| crystal | system | theory | remark | result |
|---|---|---|---|---|
| Pca2₁ HfO2 with Sc on 6.25% and W on 3.12% of the cation sites | stress-free, one quasi-random Hf29Sc2WO64 cell, single domain, axis 1 the long one and 3 along the polarization as counted from fluorite | GGA-PBEsol | not checked against measurements | piezoelectric constant e33 -1.39 C/m²; piezoelectric constant e31 -1.81 C/m²; piezoelectric constant e32 -1.49 C/m²; piezoelectric constant e15 -0.28 C/m²; piezoelectric constant e24 0.68 C/m² |
| Sc-doped, O-deficient Pca2_1 ZrO2 with Sc on 6.25% of cation sites and O vacancies on 1.56% (charge-compensating) plus 3.12% (uncompensated) of the O sites | stress-free, one quasi-random Zr30Sc2O61 cell, single domain, axis 1 the long one and 3 along the polarization as counted from fluorite | HSE | not checked against measurements | piezoelectric constant e33 -1.51 C/m²; piezoelectric constant e31 -1.52 C/m²; piezoelectric constant e32 -1.49 C/m²; piezoelectric constant e15 -0.22 C/m²; piezoelectric constant e24 0.62 C/m² |
| wurtzite GaN alloyed with Y at 8.33% of the cation sites | (0001) film at 0% biaxial strain, one quasi-random Ga44Y4N48 cell, single domain | DFT-LDA | not checked against measurements | piezoelectric constant e33 1.18 C/m²; piezoelectric constant e31 -0.54 C/m²; piezoelectric constant e15 -0.33 C/m²; piezoelectric constant e31,f of a clamped film -0.94 C/m² |
| polar orthorhombic (Pca21) HfO2 with N on 3.12% of the anion sites and F on 3.12% of the anion sites | stress-free, Hf32O60N2F2 cell, single domain, axis 1 the long one and 3 along the polarization as counted from fluorite | r²SCAN+rVV10 | not checked against measurements | piezoelectric constant e33 -1.11 C/m²; piezoelectric constant e31 -1.50 C/m²; piezoelectric constant e32 -1.36 C/m²; piezoelectric constant e15 -0.23 C/m²; piezoelectric constant e24 0.58 C/m² |